Computed values

La₂CoNiO₆ (R3̄, No. 148), (112̄0) facet, 10.9 Å thin film by r2SCAN → ionization potential 5.22 eV
double perovskite Ca₂FeSbO₆ by PBEsol (remark: not the ground state) → largest spin moment on one atom 3.892 μB
ScAlN₂ (P4/nmm, No. 129), (1 1 0) facet, 10.8 Å thin film by r2SCAN+rVV10 → electron affinity 2.70 eV
ScSb3S6 (P21/m), La substituting for Sc, 1 in 4 by rVV10 → calculated widest gap near the Fermi level 0.705 eV, calculated gap between filled and empty levels 0.705 eV